DFT results

WOCl$_4$* → WCl$_4$* + O* on the Si-terminated tetragonal WSi$_2$(112) surface by harmonic transition-state theory on RPBE//rev-vdW-DF2 (remark: the surface itself rearranges; a lower path, on which other bonds change too, may exist; a reactant or product has no intact minimum) => lg(k$_{fwd}$/s⁻¹) at 200 °C -0.3, lg(k$_{fwd}$/s⁻¹) at 300 °C 2.0, lg(k$_{fwd}$/s⁻¹) at 400 °C 3.6, log10 of the probability of reaction per surface impingement from the gas at 300 °C -8.8
amorphous HfO$_2$ surface with OH at an areal density of 6.7 nm⁻², C atom (bonded to H and 2 C; one of 5 alike) of intact adsorbed benzaldehyde, coverage 0.84 × 10¹⁴ cm⁻² by r2SCAN on r2SCAN+rVV10 geometries (remark: one small patch, and a learned potential made the glass) => net Bader charge of the carbon atom in the ground state -0.13 e, range of initial-state C 1s core-level shifts among like atoms (max − min) 0.23 eV
β-Ga$_2$O$_3$ film (C2/m phase, (100) orientation, free-standing, 6 cation layers), hkl relative to a 12.2 Å × 3.0 Å × 5.8 Å cell, unpassivated by r2SCAN+rVV10 (remark: not checked against measurements) => mean QTAIM charge of the cations in cation plane 1 from the surface (top and bottom averaged) 1.92 e, mean QTAIM charge of the cations in cation plane 2 from the surface (top and bottom averaged) 1.96 e, mean QTAIM charge of the cations in cation plane 3 from the surface (top and bottom averaged) 1.96 e
sinoite (Si$_2$N$_2$O), zinc atom occupying a silicon lattice site, charge 0, spin 1, about C1 symmetry, nucleus: O with 2 Si at 1.61 to 1.63 Å, 2.66 Å from the atom with the most spin by hybrid DFT (HSE06) => ¹⁷O isotropic hyperfine coupling constant -6.33 MHz, anisotropic ¹⁷O hyperfine coupling constant b (A∥ = a + 2b) -2.12 MHz, ¹⁷O quadrupole coupling constant -5.14 MHz, η 0.22, site spin magnetisation (Voronoi-cell integration) 0.022 electrons, l = 0 projected spin population in the atom's PAW sphere 0.002 electrons
α-Al2O3 (space group R-3c), As on O's site, charge -1, no free-carrier scattering, averaged over directions by HSE06 (partly with r2SCAN force constants) + T-matrix and Boltzmann transport (remark: the same calculation in r2SCAN missed its lab check on dopants that give free carriers; the defect's scattering is probably a little low) => κ$_L$ at 300 K with 1 × 10¹⁷ defects/cm³ 37.3 W/m-K, κ$_{ph}$ (T = 300 K, n$_{def}$ = 1 × 10¹⁸ cm⁻³) 37.0 W/m-K, κ$_{lat}$(300 K) at a defect concentration of 1×10¹⁹ cm⁻³ 34.6 W/m-K, lattice heat conductivity for 1 × 10²⁰ defects per cubic centimetre at 300 K 24.1 W/m-K, lattice thermal conductivity at 300 K for a defect concentration of 1 × 10²¹ cm⁻³ 10.8 W/m-K
AlN with an amorphous structure, one H2O molecule, at rest in the deepest energy well of a single cell, centered 1.83 Å from the closest atom of the undisturbed matrix, with a closest contact of 1.36 Å between H and N by r2SCAN+rVV10 (remark: a learned potential made the glass; bonds of the glass change; for the intact gas, which may also react with the glass) => net Bader charge on the molecule -0.27 e, max. bond length (molecule) 1.055 Å, greatest distance moved by any atom of the glass 0.37 Å, distortion energy of the glass matrix 1.46 eV
Br$_2$ on O-precovered Ir(111) (quarter monolayer, fcc hollows, 2×2 periodicity), molecular adsorption, coverage 0.98 nm⁻² by rev-vdW-DF2 (remark: at best metastable, as a reacted form is lower in r2SCAN+rVV10) => shortest Br(adsorbate)-Ir(surface) bond length 2.47 Å
oxygen vacancy, low-density amorphous InGaZnO$_4$, 5.53 g/cc, electron chemical potential at the CBM, ½O$_2$ as the reservoir by DFT (r2SCAN) (remark: a learned potential made the glass; not checked against measurements; some of its traps are shallow in r2SCAN, and may ionise in a larger cell) => σ(E$_f$) over sites, q = 0 0.41 eV
bare Ru(0001) surface, reaction Hf(NEtMe)4 → Hf(NEtMe)3* + NEtMe* (Hf(NEtMe)4 = tetrakis(ethylmethylamido)hafnium) at a full inhibitor layer of acetic acid (bound by AcOH → C2H3O2* + ½ H2; 7.6 per nm²), less one molecule per cell,, at a gas pressure of 10 Pa, in a 1.57 nm² simulation cell by transition-state theory on r2SCAN+rVV10 (remark: not checked against measurements; from a constrained structure, not a true saddle; with estimated vibrations) => log10 of the pre-exponential factor for the reaction from the adsorbed state in s⁻¹ at 250 °C 9.7, log10 of the rate constant from the adsorbed state in s⁻¹ at 250 °C -23.3
zinc-blende Si$_{0.5}$Ge$_{0.5}$, hydrogen–gallium defect pair (H$_{i}$–Ga$_{Si}$), alloy with ordered site occupancies, energetically preferred defect structure taken separately for each charge by DD-r2SCAN (remark: not checked against measurements) => lowest eigenvalue of the elastic dipole tensor in charge state 0 (positive for lattice expansion) 5.7 eV, second-largest principal component of the elastic dipole tensor for charge state 0 (positive if the defect expands the lattice) 5.8 eV, highest principal component of the elastic dipole tensor, P$_{max}$ (charge state 0, positive for expansion of the host) 8.7 eV
Si(100)-(2×1) with H-Si-Si-H surface dimers (one H per dimer atom), bis(cyclopentadienyl)dihydridomolybdenum adsorbed, at a gas pressure of 10 Pa, in a 1.18 nm² simulation cell by transition-state theory on r2SCAN+rVV10 (remark: not checked against measurements) => log10 of the equilibrium fractional coverage of the molecular (non-dissociated) precursor state at 250 °C, ignoring its reactions -9.1
perovskite SrTiO3 with 4 Y for Sr and 4 Al for Ti in 8 formula units, one quasi-random cell, stress-free, space group P1, pseudocubic axes a ≤ b ≤ c by r2SCAN+rVV10 (remark: this method missed its lab check; the cell is polar, so this may be a frozen ferroelectric's response; omits the quantum motion that keeps real SrTiO3 non-polar) => ω$_{soft}$ (E ∥ a) 143 1/cm, soft-mode frequency (E ∥ b) 176 1/cm, soft-mode frequency ω$_s$ in the c direction 69 1/cm, fractional soft-mode contribution to ε$_{ion}$ along a 0.16, b-axis soft-mode contribution normalized to the b-axis ionic dielectric constant 0.08, fractional soft-mode contribution to ε$_{ion}$ along c 0.23
an O vacancy with added S near the interface of amorphous Al2O3 on amorphous In3GaZn2O8, 0.4 Å into the amorphous Al2O3 from interface 1 by DFT (r2SCAN) (remark: one site in one model; a lower structure may be missing; not checked against measurements) => binding energy E$_b$ referenced to an isolated S atom, positive for a bound state, with the defect charge unchanged at +2 1.07 eV, E$_{bind}$ of S (isolated-atom reference, positive = stable against loss of the atom), E$_F$ at mid-gap of amorphous In$_3$GaZn$_2$O$_8$ 1.07 eV, E$_b$(S) at E$_F$ = E$_C$ of a-In$_3$GaZn$_2$O$_8$ (vs. free S atom, E$_b$ > 0 means bound) 1.71 eV
amorphous SiO2 with 1.4 free OH per nm², ligand transfer O* + Hhfac → O-H* + hfac*, which hands hfac to a top Si atom (originally bonded to 4 O), 1.45 nm² cell by r2SCAN+rVV10 (remark: not checked against measurements; one patch of a glass that a learned potential made; the site is in a strained three-membered ring; the surface is metastable, as it has a lower form) => pre-reaction adsorption energy, negative for a bound state -1.07 eV
monoclinic P21/c HfO$_2$ with 12.5% cation-site Al doping and 3.12% of O sites vacant for charge compensation, zero pressure, one Hf$_{28}$Al$_4$O$_{62}$ SQS by r2SCAN+rVV10 (remark: not checked against measurements; a more distorted form of the stress-free polar phase is lower) => total energy difference with respect to the polar Pca2_1 polymorph -52.9 meV per formula unit
a-InGaZnO (In:Ga:Zn = 4:2:3), O atom (bonded to 2 In and 1 Zn at 1.90 to 2.10 Å), defect-free quenched configuration #6 by r2SCAN with semicore states (remark: such values missed their lab check; a learned potential made the glass) => ¹⁷O quadrupole coupling C_Q (eQV_zz/h) 6.04 MHz
pristine Co(0001), O atom (in ClMoO2; bonded to Mo) of reacted MoO2Cl2 (split into ClMoO2 (on Co) and Cl (on Co)), coverage 1.19 × 10¹⁴ cm⁻² by r2SCAN ΔSCF on r2SCAN+rVV10 geometries (remark: its lab check passed, but had no case like this; other products may be lower) => O 1s binding energy (referenced to the Fermi level, calibrated to one measured line) 529.75 eV
added fluorine atom in amorphous Ru$_{50}$Ta$_{50}$, averaged over the simulated samples, no tunneling contribution by RPBE + harmonic transition-state theory on rescaled r2SCAN geometries and vibrations (remark: not checked against measurements; a saddle's energy may be too low, if the glass itself settled; for H in metallic glasses such barriers are mostly above the measured ones; a learned potential made the glass; may be off by several orders of magnitude) => log10 of the diffusion coefficient in m²/s at 25 °C -33.9, log10 of the diffusion coefficient in m²/s at 100 °C -28.4, log10 of the diffusion coefficient in m²/s at 400 °C -18.7
(10$\bar{1}$4)-oriented MnCl$_2$ surface, top Mn atom (originally bonded to 5 Cl) carrying 2 PMe3, in-plane supercell area: 1.58 nm2 by r2SCAN+rVV10 (remark: a state may be metastable) => Bader charge of the Mn atom 1.25 e, total Bader charge on the ligands 0.35 e, outward displacement of the Mn atom 1.42 Å, shortest Mn-surface bond distance, d$_{min}$ 2.46 Å, no. of Mn-surface bonds left 2
aqueous [Sn(CH$_3$N$_5$)(OH)(H$_2$O)$_2$]⁺ ion, seesaw, singlet, ligand bound by 1 ring N, protonated at ring N; ligand, in any protonation state: 5-aminotetrazolate by ωB97M-V/SMD//B3LYP-D4 with 12 explicit outer waters => total intrinsic atomic orbital (IAO) charge on the outer waters 0.27 e
bare Cu(111) versus amorphous Si2N2O with 1.7 NH2, 3.4 OH and 3.4 NH per nm², initial uptake of HfCl4 after the inhibitor (dimethylamino)trimethylsilane (100 Pa; a full layer wherever it stays), precursor pressure of 10 Pa by transition-state theory on optB88-vdW//r2SCAN+rVV10 (no better than guessing on published processes) (remark: r2SCAN+rVV10 missed its lab check on sticking probabilities; first steps on ideal surfaces, not a film's selectivity; one patch of a glass that a learned potential made; the limits are for a further step that takes 1 s or no time; the slab has a lower form; this approach missed its lab check on selectivity; uptake on Si2N2O may be too low) => lower bound on log10 of the ratio of uptake rates, Cu(111) to Si$_2$N$_2$O, at 150 °C 14.6, lower bound on log10 of the ratio of uptake rates, Cu(111) to Si$_2$N$_2$O, at 250 °C 9.8, lower bound on log10 of the ratio of uptake rates, Cu(111) to Si$_2$N$_2$O, at 350 °C 6.5, upper limit of log10(R_Cu(111)/R_Si$_2$N$_2$O) for uptake at 150 °C 22.7, upper limit of log10(R_Cu(111)/R_Si$_2$N$_2$O) for uptake at 250 °C 19.4, upper limit of log10(R_Cu(111)/R_Si$_2$N$_2$O) for uptake at 350 °C 17.1
pristine Rh(111), N atom (in C8H24N4Ta; bonded to 2 C and Ta; N-C 1.44 to 1.46 Å, N-Ta 2.04 Å) of reacted Ta(NMe2)5 (split into C8H24N4Ta (on Rh) and C2H6N (on Rh)), coverage 1.01 × 10¹⁴ cm⁻² by r2SCAN on r2SCAN+rVV10 geometries (remark: other products may be lower) => net Bader charge of the nitrogen atom in the ground state -1.22 e, atoms-in-molecules (AIM) charge on N with the core vacancy present and its charge counted -1.18 e, increase in the adsorbate's Bader electron population with the core hole (an overestimate of the charge transfer) 0.76
beta-Si$_3$N$_4$ (space group P6$_3$/m), cadmium atom occupying a silicon lattice site, most favourable atomic arrangement for each defect charge by DD-r2SCAN (remark: the supercell may bias an open shell's anisotropy; not checked against measurements) => lowest principal elastic dipole moment at charge -1 and E$_F$ = E$_v$ (positive sign: defect expands the lattice) 19.6 eV, middle eigenvalue of the elastic dipole tensor, charge state -1, E$_F$ at the valence band maximum (positive for lattice expansion) 27.1 eV, P$_1$ in the -1 charge state for E$_F$ = E$_v$ (elastic dipole principal values ordered P$_1$ ≥ P$_2$ ≥ P$_3$, positive for dilatation of the crystal) 31.6 eV
the gas-phase reaction Pd(PMe3)2 → Pd(PMe3) + PMe3 by a collision-limit estimate on CCSD(T)//PBE0-D3(BJ) (remark: not checked against measurements) => log10 of an upper bound on the high-pressure rate constant in s⁻¹ at 200 °C -0.4, log10 of an upper bound on the high-pressure rate constant in s⁻¹ at 300 °C 2.9, log10 of an upper bound on the high-pressure rate constant in s⁻¹ at 400 °C 5.1
gaseous Ge(OH)2, name: dihydroxogermanium by PBE0-D3(BJ)//ωB97X-D3(BJ) (remark: not checked against measurements) => vertical ionization energy 10.13 eV, AIE 9.58 eV, EA_adiab 0.14 eV, anion vertical electron detachment energy (VEDE) 0.59 eV
the reaction CH3CCH* → CH3CC* + H* on Si-terminated hexagonal MoSi2(10-11) by optB88-vdW//rev-vdW-DF2 (remark: the same calculation in rev-vdW-DF2 missed its lab check; a much lower path may exist) => activation energy (E$_a$) relative to the adsorbed reactant state 1.55 eV, E$_{TS}$ relative to the gas-phase reactant -1.01 eV
the gas-phase reaction SnMeF3 → SnF3 + Me by a collision-limit estimate on PBE0-D3(BJ) (remark: not checked against measurements) => log10 of an upper bound on the high-pressure rate constant in s⁻¹ at 200 °C -14.0, log10 of an upper bound on the high-pressure rate constant in s⁻¹ at 300 °C -8.4, log10 of an upper bound on the high-pressure rate constant in s⁻¹ at 400 °C -4.5
cubic RuSi (space group Pm$\bar{3}$m), free-standing [100] nanowire (d = 0.81 nm), 12 atoms/cell, cell formula Ru$_6$Si$_6$ by DFT (r2SCAN) (remark: magnetic here, unlike the bulk, perhaps spuriously; functionals differ widely on its moments; its moments gain little, and may vanish with more k-points) => highest atom-resolved magnetic moment 0.14 μ_B, lowest signed atom-resolved magnetic moment (positive along the largest moment) -0.01 μ_B, signed sum of atomic magnetic moments in the 12-atom cell 0.55 μ_B
Mo((CH3)3CN)2(N(CH3)2)2 adsorbed on Mo(321) by detailed balance with unit sticking on r2SCAN+rVV10//rev-vdW-DF2 (remark: the same calculation in rev-vdW-DF2 missed its lab check on binding energies; some starts fell apart, so it may be short-lived) => log10 of the rate constant for desorption in s⁻¹ at 200 °C -33.8, log10 of the rate constant for desorption in s⁻¹ at 300 °C -23.9, log10 of the rate constant for desorption in s⁻¹ at 400 °C -16.9
orthorhombic (Pca2_1) Hf$_{0.5}$Zr$_{0.5}$O$_2$(001) ferroelectric capacitor with Mo(110) electrodes at zero bias, 8 cation planes thick, ordered alloy, bcc Mo strained to fit the film, abrupt single-domain model, polarization counted from cubic fluorite, with 1/2 H added for each outermost cation at its top interface, polarized away from the top interface, at the interface that the polarization points toward by r2SCAN+rVV10 (remark: not checked against measurements; the film reconstructed here) => N$_{contacts}$/A for Zr(film)–Mo(electrode) 13.9 per nm², shortest Zr(film)–Mo(electrode) distance 2.79 Å, average Zr(film)–Mo(electrode) contact distance 3.18 Å
free-standing rutile (P42/mnm) GeO$_2$(110) slab with 2 cation layers, pristine surface by r2SCAN+rVV10 (remark: not checked against measurements; the k-mesh can miss a band edge) => electron affinity (EA) based on the bulk conduction band edge, averaged over the top and bottom surfaces 5.80 eV
Ca-substituted perovskite SrTiO$_3$ (6 Ca on Sr sites per 8 formula units), single SQS realization in space group P42mc, no external stress, a ≤ b ≤ c in the pseudocubic frame by PBEsol on r2SCAN+rVV10 geometries (remark: this method missed its lab check) => aa component of the electronic dielectric tensor 6.09, high-frequency relative permittivity ε$_∞$ in the b direction 6.09, high-frequency dielectric constant along c 5.69